DFT results

r2SCAN predicts that La3Pd2Pt2Ga4 (Immm) has a DOS within ~0.4 eV of E_F of 0.682 states/eV per atom, an isotropic shear modulus μ (Hill approximation) of 17.43 GPa, an aggregate Young's modulus Y (VRH) of 49.19 GPa, a maximum zone-centre vibrational frequency of the computational cell of 212.6 cm⁻¹, a ΔE_mix vs. Immm La3Pd4Ga4 and Immm La3Pt4Ga4 of -29.24 meV/atom and a Hill-averaged Poisson ratio of 0.411.
PBEsol predicts that Hf substituting for Zr in Zr3Ag3S8 (R-3m) (1 in 6) has a DOS within ~0.4 eV of E_F of 0.277 states/eV per atom.
vdW-DF2 gives a Zn_Au center in HfAu2Al (Fm-3m) (sublattice concentration 1/16) a DOS within ~0.4 eV of E_F of 0.385 states/eV per atom.
MVS gives Sr2Zn4AlSn3 (C222) a DOS within ~0.4 eV of E_F of 0.194 states/eV per atom.
PBEsol predicts that a C_i^{0} center in HfNbN2 (P-6m2) (calculated in a cell of 48 atoms) has a DOS within ~0.4 eV of E_F of 0.298 states/eV per atom.
r2SCAN gives a Cr_Mn center in ScMnGe (P4/nmm) (sublattice concentration 1/8) a DOS within ~0.4 eV of E_F of 0.576 states/eV per atom, a near-E_F spin polarization of -9.80 %, a M_tot per cell of 30.47 μB and a largest local spin magnetic moment μ_spin of 3.902 μB.
r2SCAN predicts that La2Ni2Au (Cmmm) has a DOS within ~0.4 eV of E_F of 0.755 states/eV per atom.
r2SCAN+D3(BJ)-ATM gives a P_S center (6-fold site) in Nb3S4 (P63/m) (sublattice concentration 1/16) a DOS within ~0.4 eV of E_F of 0.377 states/eV per atom.